First-principles data

Ru(acac)2 → Ru(CH3C(O)CHC(CH2)O)(acac) + H (all species adsorbed on Ru(10-11)) (acac: acetylacetonate) was studied in RPBE//rev-vdW-DF2 (remark: this method puts whole depositions too far uphill), where its reaction energy with each species adsorbed separately equals -0.39 eV.